Fd-3m Si_(1−x)Ga_x with x = 1.85% (9.2×10²⁰ substitutional Ga atoms per cm³), neutral dopants in a periodic supercell, undoped r2SCAN lattice parameters, without SOC / HSE06 on r2SCAN geometries (remark: not checked against measurements) / Fermi level below the valence band edge (undoped host with as many holes in rigid bands) 0.283 eV / density of states at the Fermi level (undoped host with as many holes in rigid bands) 5.1e+21 per eV per cm³
pristine (101) face of TiO2 in the anatase structure, ordered monolayer of the phosphonic acid C11H25O4P (R-PO(OH)2 → RPO3H* + H*, R = 11-hydroxyundecyl, H* on a surface anion), surface density 3.45 molecules per nm², 2 in each cell / r2SCAN+rVV10 on rev-vdW-DF2 geometries (remark: this kind of calculation missed its lab check; such changes were mostly too negative) / change in work function on coating (the step in the vacuum level, with no band bending) -1.63 eV
diamond cubic Si in Fd-3m, cobalt on a lattice site / DFT-r2SCAN / unpaired electrons (charge +1) 0.0 / unpaired electrons (charge 0) 1 / local moment on the Co atom (charge 0, in its PAW sphere) 0.77 μB
6-atom gold nucleus on the clean distorted cubic TaN(100) surface, minimum-energy configuration found, non-reacted with the surface / r2SCAN+rVV10 (remark: this method missed its lab check; the thin slab's layers came apart, and that gain counts as binding; the slab's magnetism may be an artefact; a soft, vacancy-free slab, unlike the real crystal) / binding energy per atom against isolated adatoms (positive if bound) 0.36 eV / energy per atom relative to the bulk metal 0.19 eV / binding energy per atom against free atoms (positive if bound) 3.63 eV / energy to split into adsorbed clusters of 3 and 3 atoms 1.07 eV
aqueous conversion of [CeCl2(H2O)6]²⁺ (square antiprismatic, singlet) to [CeCl2(H2O)5]²⁺ (pentagonal bipyramidal, singlet), reaction balanced with liquid water / PBE0-D3(BJ)/SMD//B3LYP-D4 with no outer waters (remark: not checked against measurements) / standard Gibbs energy change at 25 °C 9.0 kJ/mol
MoO2Cl2 adsorbed on Mo(110) precovered with 8.0 Cl per nm², 1.12 nm² cell / rev-vdW-DF2 (remark: this method missed its lab check on clean surfaces; the layer rearranges into a higher form than its reference, and a lower one may exist; it may split as it lands) / change in adsorption energy from the clean surface (positive if weaker) 3.47 eV
AlN in the flat-layer P6_3/mmc-type hexagonal structure (planarity imposed), 33.3% of cation sites occupied by Gd, wz (0001) in-plane lattice, ε∥ = +1%, 1 SQS, Al32Gd16N48 / DFT-PBEsol (remark: not checked against measurements) / energy relative to the wurtzite film 292.2 meV per formula unit
near-interface oxygen vacancy in a-SiO2/a-InGaZnO4, structural model 2, depth in a-InGaZnO4 = 0.5 Å, relative to interface 1 / DFT-HSE06 (remark: one site in one model; a metastable level; the glass itself may hold the carrier; includes a wider rearrangement of the stack; this method missed its lab check) / transition level above valence band of amorphous InGaZnO4 (+1/0) 2.51 eV
first transition state in the aqueous cleavage of the Si-Si bond of Si(OH)3-SiH2OH (a cluster model of silicon) by HF2⁻, 3 further explicit waters, etchant at 1 mol/L, associative path; at this point: Si-F forms and H transfer / ωB97M-V/SMD//B3LYP-D4 / Si-Si Wiberg bond order (bond to the leaving group) 0.86 / intrinsic atomic orbital charge on the central Si 1.50 e / intrinsic atomic orbital charge on the leaving Si 0.74 e / Si-F Wiberg bond order (forming bond) 0.20
conversion of aqueous [ZrCl(OH)(H2O)6]²⁺ to [ZrCl(OH)2(H2O)3]⁺ and H⁺ accompanied by loss of 2 H2O molecules / r2SCAN-D4/SMD//B3LYP-D4 with 12 explicit outer waters (remark: the same calculation in ωB97M-V/SMD missed its lab check; the method's mean absolute error on like measurements is 2.6 log units) / pKa at 25 °C -1.7
short-circuited TaC(111)/Hf0.5Zr0.5O2(001)/TaC(111) capacitor with a polar Pca2_1 film and Ta-terminated electrodes, 8 cation planes thick, ordered alloy, rock-salt TaC strained to fit the film, abrupt single-domain model, polarization counted from cubic fluorite, planes counted from the interface that the polarization points away from / r2SCAN+rVV10 (remark: not checked against measurements) / mean cation Bader charge in cation plane 7 2.66 e / mean cation Bader charge in cation plane 8 2.18 e
Si2H6 on clean RuAl(110), coverage 1.00 per nm², reacted: split into 2 × SiH (on Ru) and 4 × H (on Ru), 4 Si-H and 1 Si-Si bonds opened / r2SCAN+rVV10 (remark: some Bader basins are ill defined) / net Bader charge on the adsorbate's original atoms -0.55 e
benzaldehyde adsorbed on bare Ru(0001), coverage 0.99 per nm², intact / vdW-DF2 (remark: the same calculation in r2SCAN+rVV10 missed its lab check) / adsorption energy (negative if bound) -1.29 eV
the Σ13 (320)[001] symmetric tilt grain boundary in fcc Al / DFT-PBEsol (remark: the same calculation in r2SCAN missed its lab check) / grain boundary energy 0.494 J/m²
AlMe2Cl adsorbed on bare β-Ga2O3(010), 0.73 intact molecules per nm² / HSE06-D3//r2SCAN+rVV10 (remark: not checked against measurements; the surface is metastable, as it has a lower form; at best metastable, as a reacted form is lower in r2SCAN+rVV10) / adsorption energy (against half a free [AlMe2Cl]2 molecule) -2.47 eV
a-InGaZnO4 at a low density of 4.75 g/cm³, hydroxyl's O at interstitial H (charge +1) / LAK ΔSCF on r2SCAN geometries (remark: a learned potential made the glass; without the cell's charged background, about 0.2 eV higher per unit of positive charge; some sites aren't minima in HSE06; some sites include a lasting rearrangement of the glass) / core-level O 1s binding-energy shift (relative to its element's mean in the defect-free film, mean over the 3 sites where it's bonded to 2 In and 1 Zn) 1.71 eV / core-level O 1s binding-energy shift (relative to its element's mean in the defect-free film, mean over the 3 sites where it's bonded to 3 In) 2.04 eV / core-level O 1s binding-energy shift (relative to its element's mean in the defect-free film, mean over the 3 sites where it's bonded to 1 In and 1 Ga) 2.03 eV / core-level O 1s binding-energy shift (relative to its element's mean in the defect-free film, mean over the 3 sites where it's bonded to 1 In, 1 Ga and 1 Zn) 2.09 eV / core-level O 1s binding-energy shift (relative to its element's mean in the defect-free film, mean over the 7 sites where it's bonded to 1 In and 2 Zn) 1.69 eV
ZB InP, erbium incorporated on the indium sublattice, charge q = 0, n_def = 1×10²⁰ cm⁻³ / HSE06 (partly with r2SCAN force constants) + T-matrix and Boltzmann transport (remark: the same calculation in r2SCAN missed its lab check) / reduction of the lattice thermal conductivity at 300 K 61 % / added thermal resistivity at 300 K 22 m K/kW
reaction 5/4 [Al(N(CH3)2)3]2(g) + NiCp(NO)(g) + 1/10 H2(g) → NiAl(s) + 1/2 Al(N(CH3)2)3(g) + AlCp(g) + 3/5 HN(CH3)2(g) + 27/5 CH3NCH2(g) + NH3(g) + H2O(g) / ωB97M-V with measured sublimation enthalpies and rev-vdW-DF2's formation energy of the solid (remark: this method missed its lab check) / reaction enthalpy at 298 K 5.17 eV
amorphous oxide of In and Zn in the atomic ratio 2:1, O atom (bonded to 3 In; 2.75 Å from the defect) at interstitial H (charge +1; as a hydroxyl; nearest metals Zn at 2.3 Å, In at 2.6 Å, In at 2.7 Å, In at 2.8 Å and In at 2.8 Å) / LAK on r2SCAN geometries (remark: such values missed their lab check; a learned potential made the glass) / quadrupole coupling C_Q of ¹⁷O 3.07 MHz
bixbyite In2O3, magnesium-fluorine pair (Mg_In–F_O), most stable configuration of each charge state / DFT-HSE06 (remark: the supercell may bias an open shell's anisotropy; not checked against measurements) / change in formation energy at a hydrostatic volume change of -1.5% (charge +1, Fermi level at the valence band top) -30 meV / change in formation energy at a hydrostatic volume change of +1.5% (charge +1, Fermi level at the valence band top) 20 meV / change in formation energy at -2% biaxial strain in the (001) plane in the most favourable orientation (charge +1, Fermi level at the valence band top) -100 meV / change in formation energy at +2% biaxial strain in the (001) plane in the most favourable orientation (charge +1, Fermi level at the valence band top) 11 meV / change in formation energy at -1% strain under uniaxial stress along [110] in the most favourable orientation (charge +1, Fermi level at the valence band top) -17 meV / change in formation energy at +1% strain under uniaxial stress along [110] in the most favourable orientation (charge +1, Fermi level at the valence band top) -2 meV
a-InGaZnO (In:Ga:Zn = 4:2:3), O atom (neighbours Ga at 1.79 Å (which has 4 O), Zn at 2.03 Å (4 O), In at 2.06 Å (5 O); 2.32 Å from the defect) at an O vacancy (charge +2; the missing O was bonded to 2 In, 1 Ga and 1 Zn; nearest metals Ga at 2.1 Å, In at 2.4 Å, In at 2.5 Å, Zn at 2.7 Å and In at 3.0 Å) / LAK ΔSCF on r2SCAN geometries (remark: not checked against measurements; a learned potential made the glass; without the cell's charged background, about 0.2 eV higher per unit of positive charge) / core-level O 1s binding-energy shift (relative to its element's mean in the defect-free film) 0.40 eV
OH-terminated amorphous HfO2 (6.7 OH nm⁻²), reaction O-H* + Ru(EtCp)2 → O-Ru(EtCp)* + EtCpH (Ru(EtCp)2 = bis(ethylcyclopentadienyl)ruthenium) at a full inhibitor layer of trimethoxy(propyl)silane (bound by Si(nPr)(OMe)3 + H* → SiC5H13O2* + CH4O; 2.5 per nm²), A = 1.19 nm² per cell / rev-vdW-DF2//r2SCAN+rVV10 (remark: not checked against measurements; from a constrained structure, not a true saddle; one patch of a glass that a learned potential made) / transition-state energy (relative to the separated reactants) 4.01 eV / activation barrier (from the adsorbed state) 4.65 eV / shift of the transition-state energy by the inhibitor (inhibited less uninhibited surface, each at its best site) 3.20 eV
C54 TiSi2 in Fddd, Sc on Ti's site / DFT-PBEsol (remark: not checked against measurements) / change in formation energy at a hydrostatic volume change of -1.5% 89 meV / change in formation energy at a hydrostatic volume change of +1.5% -88 meV / change in formation energy at -2% biaxial strain in the (001) plane 180 meV / change in formation energy at +2% biaxial strain in the (001) plane -164 meV / change in formation energy at -1% strain under uniaxial stress along [100] 38 meV / change in formation energy at +1% strain under uniaxial stress along [100] -37 meV
an O vacancy with added 2 H near the interface of amorphous HfO2 on amorphous InGa3Zn2O8, 5.8 Å into the amorphous HfO2 from interface 1 / DFT-HSE06 (remark: one site in one model; the passivant doesn't stay bonded at the defect) / net spin moment (charge state +3) 1 μB / largest Hirshfeld spin of one atom, on Hf (charge state +3) 0.32 μB
tetragonal BaTiO3(001) film (space group P4mm) between two short-circuited RuO2-terminated SrRuO3(001) electrodes, 17-cation-layer film, BaO termination, biaxial epitaxial strain of -2%, SrRuO3 (cubic perovskite) strained to the film lattice, abrupt monodomain model, polarization pointing from the first layer to the last / r2SCAN+rVV10 (remark: not checked against measurements) / out-of-plane polar cation-anion offset in cation plane 7 0.13 Å / out-of-plane polar cation-anion offset in cation plane 8 0.15 Å / out-of-plane polar cation-anion offset in cation plane 9 0.13 Å / out-of-plane polar cation-anion offset in cation plane 10 0.15 Å / out-of-plane polar cation-anion offset in cation plane 11 0.13 Å / out-of-plane polar cation-anion offset in cation plane 12 0.15 Å
P6_3mc GaN with a substitutional Se_N concentration of 6.1×10²⁰ cm⁻³ (1.39% of N sites), neutral dopants in a periodic supercell, undoped r2SCAN lattice parameters, without SOC / LAK on r2SCAN geometries (remark: the same calculation in HSE06 missed its lab check) / Fermi level above the valence band edge 3.616 eV / rise of the absorption edge 1.038 eV / optical effective mass of the electrons 0.376 m_e / unscreened plasma energy 1.50 eV
the gas-phase dissociation BF3(py)⁻ → BF2(py)⁻ + F, py: pyridine / ωB97M-V//ωB97X-D3(BJ) (remark: not checked against measurements) / dissociation energy at 0 K 6.24 eV
gas-phase reaction CrCl → Cr + Cl / r2SCAN-D4//PBE0-D3(BJ) / bond dissociation enthalpy at 298 K 376.2 kJ/mol
gas-phase reaction BCpMe2 → BCpMe + Me / a collision-limit estimate on r2SCAN-D4//PBE0-D3(BJ) (remark: not checked against measurements) / log10 of an upper bound on the high-pressure rate constant in s⁻¹ (200 °C) -22.1 / log10 of an upper bound on the high-pressure rate constant in s⁻¹ (300 °C) -15.0 / log10 of an upper bound on the high-pressure rate constant in s⁻¹ (400 °C) -10.0
amorphous oxide of In and Zn in the atomic ratio 1:1, O atom (bonded to 3 In and 1 Zn; 3.49 Å from the defect) (the lower in coupling of 2 such) at an O vacancy (charge 0; the missing O was bonded to 1 In and 3 Zn; nearest metals Zn at 1.5 Å, Zn at 1.7 Å, Zn at 1.7 Å, Zn at 2.7 Å and In at 3.0 Å) / LAK on r2SCAN geometries (remark: such values missed their lab check; a learned potential made the glass; it may ionize in a larger cell; includes a lasting rearrangement of the glass) / quadrupole coupling C_Q of ¹⁷O -1.95 MHz
Sc + Ni system (two neutral atoms in free space), lowest state found, a positive value means Ni is the positive end of the dipole / scalar-relativistic r2SCAN / dipole moment (1.8 Å apart) -1.20 D
H + Ti system (two neutral atoms in free space), lowest state found, E(AB) − E(A) − E(B) / scalar-relativistic Hartree-Fock (remark: not checked against measurements) / interaction energy (1.2 Å apart) 2.228 eV / interaction energy (1.3 Å apart) 0.783 eV / interaction energy (1.4 Å apart) -0.229 eV